First-principles data

DFT (PBE) run on BaCuF4 [Cmc2_1, #36], [100] axis strained uniaxially by +1% finished: density of states within about 0.4 eV of the Fermi level = 0.329 states/eV per atom
DFT (PBE) run on VIrS4 [P21/c], at 5 GPa (remark: doubtful) finished: density of states within about 0.4 eV of the Fermi level = 0.455 states/eV per atom
DFT (PBEsol) run on TaW2Mo2C5 [P-6m2, #187], P-6m2 configuration, 13% heteroatomic pairs finished: density of states within about 0.4 eV of the Fermi level = 0.294 states/eV per atom, energy relative to the P3m1 order with 20% unlike pairs = -0.207 meV/atom
DFT (PBE) run on W5GeSi9 [Imm2], -1.2% uniaxial strain along [010] finished: density of states within about 0.4 eV of the Fermi level = 0.145 states/eV per atom
DFT (PBE) run on La4Mn3RuSi4 [Pmm2] finished: density of states within about 0.4 eV of the Fermi level = 0.809 states/eV per atom, spin polarisation near the Fermi level = -41.88 %, largest spin moment on one atom = 1.971 μB
r2SCAN meta-GGA run on Co2RhNiP2 [P-62m, #189] (remark: doubtful) finished: density of states within about 0.4 eV of the Fermi level = 0.594 states/eV per atom, spin polarisation near the Fermi level = -59.86 %
DFT (PBE) run on Ba3ZrNb2O9 [P4/mmm, #123], keeping the Ba3ZrTi2O9 lattice finished: density of states within about 0.4 eV of the Fermi level = 0.167 states/eV per atom
optB86b-vdW run on HfZr4NbN6 [Cm, #8], +1.5% (001) biaxial strain finished: density of states within about 0.4 eV of the Fermi level = 0.365 states/eV per atom
TPSS run on In2GaAsSb2 [C2, #5], C2 configuration, 56% heteroatomic pairs finished: density of states within about 0.4 eV of the Fermi level = 0.497 states/eV per atom
PW91 run on MnCoP [Pnma] finished: density of states within about 0.4 eV of the Fermi level = 0.528 states/eV per atom, spin polarisation near the Fermi level = -13.91 %, largest spin moment on one atom = 2.511 μB
DFT (PBEsol) run on HfNbP2 [P6_3mc, #186] finished: density of states within about 0.4 eV of the Fermi level = 0.451 states/eV per atom, energy relative to the P-6m2 order = 8.110 meV/atom
rev-vdW-DF2 run on AuCuSn2 [Imm2, #44], +2% (010) biaxial strain finished: density of states within about 0.4 eV of the Fermi level = 0.360 states/eV per atom
r2SCAN+rVV10 run on Ti3Ta3Ru4Cu2 [P-3m1, #164] (remark: doubtful: the average over energy may be far from the value at the Fermi level itself, and can even change the other way) finished: density of states within about 0.4 eV of the Fermi level = 0.507 states/eV per atom
PBE+D2 run on Y2Zn17 [R-3m], +2.4% uniaxial strain along [0001] finished: density of states within about 0.4 eV of the Fermi level = 0.237 states/eV per atom
r2SCAN meta-GGA run on Li13Ge5 [P-3m1], on the lattice of Li13Sn5 finished: density of states within about 0.4 eV of the Fermi level = 0.180 states/eV per atom
DFT (PBE) run on Hf3Zr3CN5 [Cm, #8], ε = +3% along [100], all other strain components zero finished: density of states within about 0.4 eV of the Fermi level = 0.277 states/eV per atom, energy relative to the unstrained cell = 14.64 meV/atom, uniaxial stress, positive in tension = 12.68 GPa